Computed values

1. Pt3PdGeSi3 (No. 6), +1.5% biaxial strain in the (100) plane: PBEsol lattice parameter along the a axis 5.521 Å, lattice constant b 3.663 Å, c 6.077 Å, ρ 11.47 g/cc, ⟨d_NN⟩ 2.436 Å, distance from palladium to the closest atom in its first coordination shell 2.426 Å
2. hexagonal LuSi2, +1% biaxial strain in the (0001) plane: MACE-MPA-0 (machine-learned potential) energy relative to the unstrained structure 2.035 meV/atom, mean in-plane stress σ_∥ (positive = tensile) 1.792 GPa
3. Si5C3Ge2 (Cm), +1.2% uniaxial strain along [001]: PET-OMat-S (machine-learned potential) volume per atom 14.2 Å^3/atom
4. Hg3AsSe4I, sheet, +2% biaxial strain in its plane: LDA (remark: doubtful) valence band maximum below the vacuum level 5.85 eV
5. WHfV2O8 (No. 65): PBE magnetic moment 0.32 μB per atom
6. WMoS2Se2 (Pm), -0.5% biaxial strain in the (001) plane: PET-OMat-S+D3(BJ) (machine-learned potential) volume per atom 18.6 Å^3/atom
7. Nb2WMoS8 (P3m1): GFN1-xTB (tight binding) (remark: doubtful: it relaxed to a cell whose proportions differ from the given one's by over 8%) density of states within about 0.4 eV of the Fermi energy 0.478 states/eV per atom
8. LuNi2Si2 (I4/mmm): PBE density of states within about 0.2 eV of the Fermi energy 0.592 states/eV per atom
9. LiAgH2 (No. 166): HSE06@PBE computed minimum direct band gap 1.552 eV
10. Sc5Al2N7 (No. 166): PET-OMat-S (machine-learned potential) lowest ω_opt(Γ) (< 0 if imaginary) 95.62 1/cm
11. SnSi4Ge11 (No. 6), +2% biaxial strain in the (010) plane: MACE-MPA-0 (machine-learned potential) energy relative to the unstrained structure 8.334 meV/atom, mean in-plane stress σ_∥ (positive = tensile) 2.772 GPa
12. AlB2-type CaSi2 (No. 191): PBE+D3(BJ) formation enthalpy -0.37 eV/atom; vs observed: CaSi2 (C12, R-3m): formation enthalpy -151 kJ/mol (298 K)
13. trigonal Se, -0.8% uniaxial strain along [11-20]: PBE+D4 energy relative to the unstrained structure 0.141 meV/atom, applied uniaxial stress (σ > 0 for tension) -0.194 GPa
14. AlB3N3P (No. 8), -1% uniaxial strain along [001]: LDA lattice parameter along the a axis 19.83 Å, lattice constant b 2.674 Å, c 5.125 Å, ρ 3.316 g/cc, ⟨d_NN⟩ 1.623 Å, distance from nitrogen to the closest atom in its first coordination shell 1.483 Å
15. SiGe3 (No. 156): PET-OMat-S (machine-learned potential) volume per atom 22.9 Å^3/atom
16. HfZrO4 (No. 12), C2/m order with 25% unlike pairs: r2SCAN volume per atom 14.1 Å^3/atom